Simulation summary

We ran r²SCAN on HSE06 geometries on interstitial oxygen (O$_{\mathrm{i}}$) in 4H-SiC (4H polytype, charge +1, spin 1/2, about Cs symmetry, nucleus: C with 4 Si at 1.85 to 1.90 Å, 2.78 Å from the atom with the most spin, mean of 2 alike) (remark: in a test radical the isotropic part was over 25% off the all-electron value) and found that its isotropic ¹³C hyperfine coupling constant is 20.6 MHz and its axial component b of the carbon-13 hyperfine tensor (A∥ = a + 2b) is 3.66 MHz.